{"compound": "tetragonal Ni2Mn3", "space_group": "P4/mmm, tetragonal", "system": "at a temperature of 300 K", "method": "r2SCAN", "median free path ℓ of the phonons that carry heat [nm]": 16, "median heat-carrier speed [km s⁻¹]": 2.6, "median τ of heat-carrying phonons [ps]": 6.5}
{"compound": "hexagonal WO3", "space_group": "P63/mcm, hexagonal", "method": "r2SCAN", "nearest-neighbour W–O distance [Å]": 1.78}
{"compound": "tetragonal BeCd4Te5", "space_group": "I-4, tetragonal", "method": "r2SCAN", "ordinary index of refraction no (E ⊥ c)": 2.728, "n (E ∥ c)": 2.742}
{"compound": "rhombohedral MoBi6O12", "space_group": "R-3, rhombohedral", "method": "r2SCAN", "Fröhlich α (electrons)": 2.28, "polaron binding energy for electrons [meV]": 132, "m*_pol (electron) [mₑ]": 1.6, "hole Fröhlich coupling constant": 2.49, "hole-polaron binding energy Eb [meV]": 147, "polaronic hole mass [mₑ]": 2.1}